Computed values

- C19H20INO3 (space group P1): r2SCAN+rVV10 elastic constant C11 45.6 GPa, elastic constant C12 18.5 GPa, elastic constant C13 6.5 GPa, elastic constant C22 14.9 GPa, elastic constant C23 5.4 GPa, elastic constant C33 22.6 GPa
- hexagonal intermetallic CaNi4Cu (space group P-6m2, no. 187): r2SCAN meta-GGA spectral reflectance R(λ) at 450 nm 55 %, spectral reflectance R(λ) at 550 nm 61 %, spectral reflectance R(λ) at 633 nm 64 %, spectral reflectance R(λ) at 650 nm 64 %
- GdCo9Si2 (space group I41/amd): r2SCAN meta-GGA main component V_zz of the EFG tensor at Gd 3.75 ×10²¹ V/m², asymmetry parameter of the electric field gradient at Gd 0.00, Gd NQCC (absolute value) 115 MHz, highest nuclear quadrupole resonance frequency of gadolinium 57.6 MHz, main component V_zz of the EFG tensor at Si 2.27 ×10²¹ V/m², asymmetry parameter of the electric field gradient at Si 0.45
- tetragonal ScHfN2 (scandium hafnium nitride) (space group P4/mmm, no. 123): r2SCAN meta-GGA shear modulus of elasticity 191 GPa, Young's modulus of elasticity 457 GPa, Poisson's coefficient ν 0.20, volumetric mass density 9.14 g cm⁻³, inverse volume compressibility 252 GPa, universal anisotropy index A^U 0.04
- triclinic SnCu2BaSe3S (space group P1, no. 1): r2SCAN+rVV10 density-of-states mass of conduction electrons 0.27 mₑ, effective density of states in the conduction band at room temperature 3.6e+18 cm⁻³, gap to the next-higher conduction band 1.00 eV, m_h* 0.65 mₑ, effective hole mass for density of states calculations 1.1 mₑ, effective density of states in the valence band at room temperature 2.9e+19 cm⁻³
- orthorhombic SrBiCuS3 (strontium bismuth copper sulfide) (space group Pnma, no. 62): r2SCAN meta-GGA m_e*[010] 0.50 mₑ, electron effective mass along a 0.90 mₑ, electron effective mass along [001] 3.3 mₑ
- monoclinic ZnMn3P4O14 (space group P2_1/c, no. 14): r2SCAN+U shifted to the HSE06 gap direct absorption onset at α = 1 μm⁻¹ 5.39 eV, calculated excess of the optical onset over the energy gap 0.92 eV, direct absorption onset at α = 10 μm⁻¹ 7.08 eV, linear absorption coefficient (direct transitions, 589 nm) 0.00 per μm, theoretical maximum power conversion efficiency of a 0.5 μm thick solar cell from direct absorption 0.0 %
- monoclinic C12H13BrO2 (space group C2, no. 5): r2SCAN+rVV10 elastic constant C46 1.4 GPa
- triclinic C5H6AgN3O3 (space group P1, no. 1): r2SCAN+rVV10 shifted to the HSE06 gap direct absorption onset at α = 1 μm⁻¹ 3.80 eV, calculated excess of the optical onset over the energy gap 0.16 eV, direct absorption onset at α = 10 μm⁻¹ 4.20 eV, linear absorption coefficient (direct transitions, 589 nm) 0.00 per μm, theoretical maximum power conversion efficiency of a 0.5 μm thick solar cell from direct absorption 0.4 %
- tetragonal intermetallic SrAu2ZnAl (space group I-4m2, no. 119): r2SCAN meta-GGA N(E_F) 0.47 per eV per atom
- Pt2GaSn (space group Pnma): r2SCAN meta-GGA main component V_zz of the EFG tensor at Ga -6.41 ×10²¹ V/m², asymmetry parameter of the electric field gradient at Ga 0.06, Ga NQCC (absolute value) 26.5 MHz, highest nuclear quadrupole resonance frequency of gallium 13.3 MHz, main component V_zz of the EFG tensor at Sn 7.75 ×10²¹ V/m², asymmetry parameter of the electric field gradient at Sn 0.19
- trigonal AcAlPuO6 (actinium aluminum plutonium oxide) (space group P312, no. 149): r2SCAN+U Pu 6d orbital occupancy per atom 1.5, Pu 6d-band center vs. VBM (occupied states) -3.83 eV, Pu 5f orbital occupancy per atom 4.7, Pu 5f-band center vs. VBM (occupied states) -1.96 eV, O 2p orbital occupancy per atom 4.7, O 2p-band center vs. VBM (occupied states) -2.66 eV
- monoclinic ordered GeBr0.5Cl1.5 (space group C2/m, no. 12): r2SCAN+rVV10 ⟨q_Bader⟩(Ge) 1.13 e, ⟨q_Bader⟩(Br) -0.49 e, ⟨q_Bader⟩(Cl) -0.59 e
- monoclinic BaCrWO6 (barium chromium tungsten oxide) (space group C2, no. 5): r2SCAN+U magnetic moment per atom 0.22 μB per atom
- orthorhombic MoFe2B4 (molybdenum iron boride) (space group Immm, no. 71): r2SCAN meta-GGA Mo 4d orbital occupancy per atom 5.1, Mo 4d-band center vs. E_F (occupied states) -4.48 eV, Fe 3d orbital occupancy per atom 6.7, Fe 3d-band center vs. E_F (occupied states) -2.85 eV, B 2p orbital occupancy per atom 2.6, B 2p-band center vs. E_F (occupied states) -5.96 eV
- hexagonal intermetallic Mg3Pd2CuIn3 (space group P-62m, no. 189): r2SCAN meta-GGA main component V_zz of the EFG tensor at Mg 0.80 ×10²¹ V/m², asymmetry parameter of the electric field gradient at Mg 0.84, Mg NQCC (absolute value) 3.85 MHz, highest nuclear quadrupole resonance frequency of magnesium 1.04 MHz, main component V_zz of the EFG tensor at Pd 0.82 ×10²¹ V/m², asymmetry parameter of the electric field gradient at Pd 0.00
- triclinic Na2HgZnF8 (sodium mercury zinc fluoride) (space group P-1, no. 2): r2SCAN meta-GGA hole mass m_h at 3 degrees from [1−10] 5.1 mₑ
- triclinic C18H12F3NO3 (space group P-1, no. 2): r2SCAN+rVV10 E_above_hull 267 meV per atom, atomisation energy per atom 5.29 eV atom⁻¹, volumetric mass density 1.59 g cm⁻³
- tetragonal ordered TiTa0.5Nb0.5 (space group P4/mmm, no. 123): r2SCAN meta-GGA magnetic moment per atom 0.00 μB per atom
- RhSnRuO6 (space group P42nm), 119Sn Mössbauer spectrum: r2SCAN meta-GGA Sn isomer shift relative to CaSnO3 or SnO2 0.28 mm/s, quadrupole splitting ΔE_Q of Sn -0.68 mm/s, main component V_zz of the EFG tensor at Sn 8.13 ×10²¹ V/m², asymmetry parameter of the electric field gradient at Sn 0.12
- monoclinic Li2YBiTe4 (lithium yttrium bismuth telluride) (space group P2/m, no. 10): r2SCAN+rVV10 ⟨q_Bader⟩(Li) 0.90 e, ⟨q_Bader⟩(Y) 1.87 e, ⟨q_Bader⟩(Bi) 0.89 e, ⟨q_Bader⟩(Te) -1.14 e
- orthorhombic Rb3EuB2O6 (space group Pnnm, no. 58): r2SCAN meta-GGA main component V_zz of the EFG tensor at B 2.59 ×10²¹ V/m², asymmetry parameter of the electric field gradient at B 0.03, B NQCC (absolute value) 2.54 MHz, highest nuclear quadrupole resonance frequency of boron 1.27 MHz
- C20H18N4O4 (space group P-1): r2SCAN+rVV10 shifted to the HSE06 gap direct absorption onset at α = 1 μm⁻¹ 3.57 eV, calculated excess of the optical onset over the energy gap 0.18 eV, direct absorption onset at α = 10 μm⁻¹ 3.57 eV, linear absorption coefficient (direct transitions, 589 nm) 0.00 per μm, theoretical maximum power conversion efficiency of a 0.5 μm thick solar cell from direct absorption 1.0 %
- CoNi3P2 (space group Ibam): r2SCAN meta-GGA Drude plasma frequency 3.68 eV, rms band velocity at the Fermi level 3.43 ×10⁵ m/s, figure of merit ρ_0λ 13.9 ×10⁻¹⁶ Ω m², smallest principal plasma frequency 2.29 eV, maximum plasma energy ħω_p 4.22 eV, product of bulk resistivity and mean free path (ρ_0λ) along the optimal axis 11.0 ×10⁻¹⁶ Ω m²